V₅Al₃ (C2/m), substitutional Mo on the vanadium site (Mo_V) (next to 4 Al and 8 V), 1 out of 20 | r2SCAN+SOC (remark: doubtful: it includes the strain energy of another functional's geometry) | substitution energy 0.15 eV
CoAuCuSn₃ (P-3m1) | PBEsol | bulk modulus 109 GPa
Sr₂ScRuO₆ (R-3), substitutional F on the O site (F_O), 1 out of 18 | PBEsol (remark: not the ground state; doubtful: two programs disagree under PBEsol) | substitution energy -1.34 eV
Al3PAsSb (C222) | PET-MAD-S 1.6 (machine-learned potential) | bulk modulus 64 GPa
Fe2PdAl2B2 (Cmmm), (100) surface, 5.8 Å film | HSE06 (remark: doubtful: it includes the strain energy of another functional's geometry) | γ_surf 2.35 J m-2
WSTe (F-43m), Cl substituting for S, 1 in 16 | r²SCAN (remark: doubtful: the cells may differ in a second way, such as a distortion that only some of them made, so their differences needn't come from the stated change) | substitution energy 0.48 eV
Y2MnAuC (P4/mmm), O substituting for C, 1 in 6 | PBEsol | average DOS within approximately ±0.4 eV of the Fermi level 0.702 states/eV per atom | total spin moment per cell 0.001 Bohr magnetons | largest single-site spin moment (m_max) 2.238 Bohr magnetons
Pt2Sn3 (P63/mmc), Sc substituting for Sn (10-fold site), 16.7% Sc | HSE12s | average DOS within approximately ±0.4 eV of the Fermi level 0.236 states/eV per atom
LaYGeSe (R3m), neutral Se monovacancy (V_Se), vs. pure elements, 28 atoms/cell | r²SCAN | defect formation enthalpy ΔH_f 4.98 eV
Hf₃Pd₂In₃ (P-62m) | SevenNet-0 (machine-learned potential) | elastic stiffness coefficient c44 24.86 GPa | polycrystalline Poisson's ratio ν (Hill average) 0.422 | v_L (polycrystal) 3.670 km/s | S-wave velocity of the polycrystalline material 1.344 km/s | θ_D from elastic constants 166.4 K
BaVS₂O₈ (R-3), neutral S monovacancy (v_S), calculated in a cell of 36 atoms | TASK | calculated max. energy gap near E_F 1.838 eV | calculated occupied-unoccupied gap 1.838 eV
YInSn (P3m1) | r²SCAN | ΔH_f -0.51 eV/atom
BaCaIrZn₆ (P3m1) | PET-OMat-S (machine-learned potential) | bulk modulus 47 GPa
K₂Hg₂AsSb(11-20) (P3m1), 9.3 Å thick | PBEsol | ionization potential 3.94 eV
TaNb₃Pt₈ (Immm) | PBEsol | S-wave velocity of the polycrystalline material 1.998 km/s | θ_D from elastic constants 266.9 K
BaSrPt₂Ga₂(11-20) (P-3m1), 10.9 Å thick | optB88-vdW | average DOS within approximately ±0.2 eV of the Fermi level 0.556 states/eV per atom